r2SCAN+rVV10 run on H/Si(111) at a coverage of one H on every top-layer Si atom, etch step (*Si)GeHCl2 + H2O(g) → *SiH + GeHCl2(OH)(g) (H2O breaking the last Ge-Si back bond), periodic slab with a lateral area of 1.15 nm² finished: ZPE correction to Ea (adsorbed state → TS) = -0.06 eV, ΔZPE (separated reactants → TS) = -0.02 eV, ΔZPE for reactant adsorption = 0.04 eV, zero-point energy correction to the reaction energy from separated reactants to separated products = -0.01 eV
r2SCAN+rVV10 run on Si0.5Ge0.5(100), with OH on each dimer's Si and H on its Ge, on alternate sides of the row, etch step (*Ge)(*GeH)(*Si)Si(OH) + HF(g) + HF(g) → (*Ge)(*Si)SiF(OH) + *GeH2 + HF(g) (HF breaking the Si-Ge dimer bond, with a second HF as the proton's relay), at the Si that starts bonded to O at 1.66, Si at 2.36, Ge at 2.40 and Ge at 2.46 Å, whose 2.46 Å bond breaks, 1.22 nm² cell (remark: one random arrangement of the alloy) finished: ZPE correction to Ea (adsorbed state → TS) = -0.15 eV, ΔZPE (separated reactants → TS) = 0.02 eV, change in zero-point energy on co-adsorption of the two molecules before they react = 0.17 eV, zero-point energy correction to the reaction energy from separated reactants to separated products = 0.03 eV
r2SCAN+rVV10 run on α-cristobalite SiO2(101) with 4.9 single silanols per nm², reaction O-Hf(C5H5)(NMe2)2* → O-Hf(C5H5)(NMeCH2)* + HNMe2 (hydrogen transfer between ligands; following O-H* + HfCp(NMe2)3 → O-Hf(C5H5)(NMe2)2* + HNMe2; the grafted Hf is bonded to one O of the surface), 1.63 nm² cell finished: ZPE contribution to the activation energy = -0.13 eV
r2SCAN+rVV10 run on bare rutile TiO2(110), etch step CF3I(g) → CF3 (on 1 O and 1 Ti) + I (on 1 Ti) (CF3I breaking its C-I bond), 1.15 nm² cell (remark: sensitive to the slab's thickness) finished: ΔZPE of activation from the adsorbed state = -0.02 eV, ΔZPE of the transition state relative to the separated reactants = -0.01 eV, ΔZPE of adsorption before reaction = 0.01 eV, zero-point energy correction to the reaction energy, from separated reactants to product = 0.05 eV
r2SCAN+rVV10 run on bare amorphous HfO2, etch step CCl4(g) → CCl3 (near the surface, with no covalent bond to it) + Cl (on 1 Hf), where the CCl3 is held as a cation (CCl4 breaking its C-Cl bond), 1.19 nm² cell (remark: one patch of a glass that a learned potential made) finished: ΔZPE of activation from the adsorbed state = -0.01 eV, ΔZPE of the transition state relative to the separated reactants = 0.01 eV, ΔZPE of adsorption before reaction = 0.02 eV, zero-point energy correction to the reaction energy, from separated reactants to product = 0.03 eV
r2SCAN+rVV10 run on clean Ge(001)-2×1, reaction NH3(g) → NH2* + H* (dissociative adsorption) at neighbouring atoms of two dimers in one row (bare Ge and bare Ge), 2.56 nm² cell finished: zero-point vibrational energy (ZPVE) correction to the barrier height, measured from the adsorbed state = -0.20 eV, ZPE(TS) − ZPE(separated reactants) = -0.07 eV, zero-point correction to E_ads before reaction = 0.13 eV, zero-point energy correction to the reaction energy from the separated reactants to the product = -0.03 eV
r2SCAN+rVV10 run on clean Si(001)-2×1, with its top layer of As, reaction Bi (adatom) + As (top layer) → Bi (top layer) + As (adatom) (an adatom's exchange into the top layer), 2.36 nm² cell finished: ZPE contribution to the activation energy = -0.02 eV, ΔE_ZPE of the reaction = 0.00 eV
r2SCAN+rVV10 run on Si2N2O (amorphous, surface groups per nm²: 1.7 NH2, 3.4 OH, 3.4 NH), etch step (*NH)(*O)SiF2 + HF(g) + HF(g) → (*O)SiF3···*NH2 + HF(g) (HF adding across the Si-N back bond, with a second HF as the proton's relay; once the site has reacted with 1 HF), Si site with initial bond lengths Si–F 1.58 and 1.60 Å, Si–O 1.62 Å, Si–N 1.68 Å, 1.18 nm² cell (remark: one patch of a glass that a learned potential made; one site of one small amorphous model; the surface is metastable, as it has a lower form) finished: ZPE correction to Ea (adsorbed state → TS) = 0.09 eV, ΔZPE (separated reactants → TS) = 0.21 eV, change in zero-point energy on co-adsorption of the two molecules before they react = 0.12 eV
r2SCAN+rVV10 run on amorphous-state HfF4, ligand transfer F* + Si(CH3)4 → CH3* + SiF(CH3)3, which hands CH3 to a top Hf atom (originally bonded to 6 F), lateral cell area of 1.39 nm² (remark: one site of one small amorphous model) finished: ΔZPE of activation from the adsorbed state = 0.00 eV, ΔZPE of the transition state relative to the separated reactants = 0.00 eV, ΔZPE of adsorption before reaction = 0 eV, zero-point energy correction to the reaction energy, from separated reactants to separated products = -0.04 eV
r2SCAN+rVV10 run on AlN(11-20) surface without adsorbates, reaction SiH4(g) → SiH3* + H* (dissociative adsorption; SiH3 goes to the N atom and H to the Al atom) at two bonded surface atoms (bare Al and bare N), 1.07 nm² slab cell finished: zero-point vibrational energy (ZPVE) correction to the barrier height, measured from the adsorbed state = -0.02 eV, ZPE(TS) − ZPE(separated reactants) = 0.06 eV, zero-point correction to E_ads before reaction = 0.07 eV, zero-point energy correction to the reaction energy from the separated reactants to the product = 0.06 eV
r2SCAN+rVV10 run on otherwise H-covered 4H-SiC(0001) with bilayer steps, reaction SiF4(g) → SiF3* + F* (dissociative adsorption) at two neighbouring atoms of a step's edge (bare C and bare C), 2.62 nm² cell finished: zero-point vibrational energy (ZPVE) correction to the barrier height, measured from the adsorbed state = -0.03 eV, ZPE(TS) − ZPE(separated reactants) = -0.02 eV, zero-point correction to E_ads before reaction = 0.01 eV, zero-point energy correction to the reaction energy from the separated reactants to the product = 0.05 eV
r2SCAN+rVV10 run on hydroxylated MgO(111), with 13.1 bridging OH per nm², reaction O-H* + Hf(NMe2)4 → O-Hf(NMe2)3* + HNMe2 (first ligand exchange), 0.91 nm² cell (remark: crowded by its periodic images) finished: zero-point vibrational energy (ZPVE) correction to the barrier height, measured from the adsorbed state = -0.09 eV, ZPE(TS) − ZPE(separated reactants) = -0.10 eV